* La2Ti2O5S2 (I4/mmm, no. 139): r²SCAN+SOC (remark: The undoped crystal's own electrons and holes change the coefficient by 10 μV/K or more up to 10¹⁸ per cm³ at 900 K, and the second set's often at heavier doping and lower temperature too. Those values hang on the gap, and on giving electrons and holes the same relaxation time. r2SCAN usually makes a gap too narrow. HSE06 gives these bands a gap of 1.98 eV) intrinsic Saa(600 K) -75 uV/K, intrinsic Saa(900 K) -108 uV/K, undoped thermopower at 600 K with ∇T along c 1357 uV/K, undoped thermopower at 900 K with ∇T along c 926 uV/K
* MgCd4O5 (I4/m, no. 87): HSE06+SOC S (undoped, 900 K) -509 uV/K
* W3Te2Se4 (P-6m2, no. 187): r²SCAN+SOC (remark: The undoped crystal's own electrons and holes change the coefficient by 10 μV/K or more up to 10¹⁸ per cm³ at 600 K and up to 10¹⁹ at 900 K, and the second set's often at heavier doping and lower temperature too. Those values, of which some even have their sign reversed, hang on the gap, and on giving electrons and holes the same relaxation time. r2SCAN usually makes a gap too narrow. HSE06 gives these bands a gap of 0.77 eV) S (undoped, 300 K) -234 uV/K, S (undoped, 600 K) -215 uV/K, S (undoped, 900 K) -217 uV/K
* Cu2AlBSe4 (I-4, no. 82): r²SCAN+SOC S (undoped, 900 K) -616 uV/K